{"formula": "Al3Pd2IrY3", "sg": "P-62m", "xc": "r²SCAN", "ΔH_f [eV per atom]": -0.95}